{"formula": "OH-terminated amorphous SiO2 (4.1 OH nm⁻²)", "case": "C atom (in a molecule with no bond to the surface; bonded to 2 C; one of 2 alike) of intact adsorbed 3-hexyne, surface concentration Γ = 0.69 nm⁻²", "xc": "HSE06 ΔSCF on r2SCAN+rVV10 geometries", "remark": "its lab check passed, but had no case like this; one small patch, and a learned potential made the glass; the surface is metastable, as it has a lower form", "core-level C 1s binding energy (from the vacuum level of the adsorbate-free surface, calibrated to one measured line) [eV]": 290.48}
{"formula": "transition state for diffusion of O into the Al-terminated θ-CuAl2(001) surface", "case": "the most weakly bound atom of an adsorbed layer of 9.6 O atoms/nm² (7 per cell), with the others left on the surface, between its most stable site up to 2.15 Å deep and that 2.15 to 5 Å deep", "xc": "rev-vdW-DF2", "remark": "the layer reconstructs the surface, and other reconstructions may be lower; a whole plane shifted sideways, so it may depend on the slab's size", "largest displacement of a host atom (in the cell, from all its O atoms together) [Å]": 1.32, "strain energy of the host lattice (in the cell, from all its O atoms together) [eV]": 2.50}
{"formula": "a single Al adatom on bare θ-TaN(0001), ending in Ta", "xc": "RPBE", "remark": "the same calculation in r2SCAN+rVV10 missed its lab check on barriers", "hopping diffusion barrier in the easiest direction [eV]": 0.173}
{"formula": "wurtzite GaN with 16.7% Ca and 16.7% Zr on the cation sublattice", "case": "0 GPa, Ga32Ca8Zr8N48 quasirandom supercell, single configuration", "xc": "DFT (PBEsol)", "remark": "not checked against measurements", "electromechanical coupling kt² [%]": 7.4}
{"formula": "gaseous NbI3⁻", "case": "quartet, anion of: niobium triiodide", "xc": "B2GP-PLYP-D3(BJ)//ωB97X-D3(BJ)", "remark": "the doublet is spin-contaminated, so the true gap may differ much", "electronic energy of the doublet relative to the quartet [eV]": 0.57}
{"formula": "Br-doped ZnO (P63mc, 6.25% of O sites substituted, 2.6×10²¹ cm⁻³)", "case": "periodic dopants in charge state q = 0, undoped lattice parameters from r2SCAN, w/o SOC", "xc": "TASK on r2SCAN geometries", "remark": "not checked against measurements; the Fermi level is uncertain", "Fermi level above the conduction band edge [eV]": 1.625}
{"formula": "graphite (0001)", "case": "one impact of a neutral 5 eV Ar atom, incidence angle 60° from the surface normal, impact parameters 1.42 and 1.17 Å to two top-layer C atoms, slab at 0 K", "xc": "r2SCAN molecular dynamics", "remark": "not checked against measurements; the total energy wasn't well conserved; the error in the total energy is over a tenth of the energy lost; one trajectory, not a mean", "kinetic energy of the reflected Ar [eV]": 3.84, "share of its energy that the reflected Ar keeps [%]": 76.8}
{"formula": "Ru (hcp) sigma-7 (21-30)[0001] symmetric tilt boundary containing Re", "case": "substitutional at a Ru site 2.1 Å from the GB plane, one solute per 0.61 nm²", "xc": "DFT (r2SCAN)", "remark": "this method missed its lab check", "segregation energy from a substitutional site in bulk Ru (negative if bound) [eV]": -0.08}
{"formula": "wurtzite AlN with 12.5% Zn and 12.5% Ti on the cation sublattice", "case": "0 GPa, Al36Zn6Ti6N48 quasirandom supercell, single configuration", "xc": "r2SCAN+rVV10", "effective coordination number of Al": 3.9, "mean bond length of Al [Å]": 1.890, "effective coordination number of Ti": 3.9, "mean bond length of Ti [Å]": 1.922, "effective coordination number of Zn": 3.9, "mean bond length of Zn [Å]": 2.021}
{"formula": "gas-phase dissociative electron attachment e⁻ + GeMe3(NHMe) → GeMe3 + NHMe⁻", "xc": "ωB97M-V//ωB97X-D3(BJ)", "remark": "not checked against measurements", "thermochemical threshold energy at 0 K [eV]": 3.09}
{"formula": "copper (110) surface, bare before adsorption, with 1.4 × 10¹⁴ N atoms/cm² adsorbed", "case": "reaction NH3(g) → N(surface) + 3/2 H2(g), surface unit cell of 0.72 nm²", "xc": "rev-vdW-DF2//r2SCAN+rVV10", "remark": "r2SCAN+rVV10 missed its lab check", "mean reaction energy (from zero up to this coverage) [eV]": 1.76}
{"formula": "Mo(110) with subsurface interstitial B", "case": "areal boron concentration 1.8 nm⁻², lowest-energy configuration with the atom 2.15–4.3 Å below the surface", "xc": "rev-vdW-DF2", "vibrational frequency of B in the fixed host (lowest of three modes) [cm⁻¹]": 566, "vibrational frequency of B in the fixed host (middle of three modes) [cm⁻¹]": 588, "vibrational frequency of B in the fixed host (highest of three modes) [cm⁻¹]": 890}
{"formula": "NH2/NH-terminated amorphous Si3N4 (4.3 NH2/nm², 4.3 NH/nm²)", "case": "reaction N-H* + Ru(EtCp)2 → N-Ru(EtCp)* + EtCpH (Ru(EtCp)2 = bis(ethylcyclopentadienyl)ruthenium) at a full inhibitor layer of benzoic acid (bound by PhCOOH + NH2* → C7H5O2* + NH3; 4.3 per nm²), 1.16 nm² slab cell, gas phase at 10 Pa", "xc": "transition-state theory on rev-vdW-DF2//r2SCAN+rVV10", "remark": "not checked against measurements; from a constrained structure, not a true saddle; its edge-sharing tetrahedra may be unusually reactive; one patch of a glass that a learned potential made; the slab has a lower form; with estimated vibrations", "Arrhenius activation energy of the reaction from the adsorbed state (250 °C) [eV]": 9.90, "log10 of the rate constant of the reaction from the adsorbed state in s⁻¹ (250 °C)": -82.4, "log10 of the reaction probability per collision (250 °C)": -95.6}
{"formula": "LiNbO3-type lithium tantalate", "case": "Na_i center", "xc": "DFT (r2SCAN)", "remark": "a lower state may be missing", "unpaired electrons (charge 0)": 1}
{"formula": "clean Au(111)", "case": "ordered monolayer of the thiol C7H8S (R-SH → RS* + ½ H2, R = benzyl), molecular coverage 4.58 nm⁻², 2 per periodic cell", "xc": "BEEF-vdW on rev-vdW-DF2 geometries", "remark": "not checked against measurements; without the herringbone reconstruction", "work function of the uncoated surface [eV]": 5.38}
{"formula": "amorphous TiO2 with 4.1 OH per nm²", "case": "HfCl4 adsorbed on a full inhibitor layer of butanethiol (bound by BuSH + OH* → C4H9S* + H2O; 2.7 per nm²), 1.46 nm² cell", "xc": "optB88-vdW//r2SCAN+rVV10", "remark": "not checked against measurements; one patch of a glass that a learned potential made", "molecular adsorption energy (negative if bound) [eV]": -1.89}